DFT results

Pb4STe3 in C2/m, monoclinic, -1.5% uniaxial strain along [010] by DFT-HSE06 → calculated bandgap 0.98 eV
SnSTe in I212121, orthorhombic, -3% uniaxial strain along [100] by SG4 → calculated bandgap 0.39 eV
ZrWIr6 in P4/mmm, tetragonal by PET-OMat-S (machine-learned potential) → minimum optical phonon frequency ω_min at the Γ point (imaginary modes negative) 107.6 cm⁻¹
ZnHg3S4 in R3m by MACE-MPA-0 (machine-learned potential) → B0 51 GPa
Hf2MoTiN2 in Amm2, orthorhombic by DFT (LDA) → calculated bandgap 0.00 eV
Pb2CdSnS4 in R3m, rhombohedral by PET-OMat-S (machine-learned potential) → formation enthalpy -0.50 eV/atom
InBiO4 in P2/c, monoclinic, +1.5% biaxial strain in the (001) plane by DFT (LDA) → strain energy per atom 4.148 meV/atom, avg. in-plane stress (+ = tension) 3.335 GPa
Hf3AuCu2 in P4/mmm, tetragonal by r2SCAN+SOC → formation enthalpy -0.23 eV/atom
TiNi2 in Cmcm, orthorhombic, +1% uniaxial strain along [010] by DFT-r2SCAN → volume 12.1 Å3/atom
Y3Ru2In in P4/mmm, tetragonal, -2% biaxial strain in the (110) plane by DFT-r2SCAN → unit-cell parameter a 3.463 angstrom, c lattice constant 10.74 angstrom, D_calc 7.532 g cm⁻³, average nearest-neighbour interatomic distance 2.931 angstrom, shortest Y nearest-neighbour distance 2.862 angstrom, maximum first-shell bond length around yttrium 3.463 angstrom
IrRhPt10 in C2/m, monoclinic, +4.5% biaxial strain in the (001) plane, other dimensions held by DFT-PBEsol (remark: without LO-TO splitting) → ω_max(Γ) 161 cm⁻¹
Ag2PbS3 in Cmc21, orthorhombic, on the lattice of Ag2GeS3 by DFT-r2SCAN (remark: doubtful: this method may have relaxed the cell to another structure than the given one) → D(E) averaged from about 0.4 eV below to about 0.4 eV above EF 0.475 states/eV per atom